Calculated properties

At the GGA-PBEsol level, tetragonal MnFe₃ (space group P4/mmm) shows a lattice constant a of 2.766 Å and a lattice constant c of 5.622 Å.
At the r2SCAN+rVV10 level, trigonal Nb₂MoSe₂Te₄ (space group P3m1) shows a lattice constant a of 3.538 Å and a lattice constant c of 21.33 Å.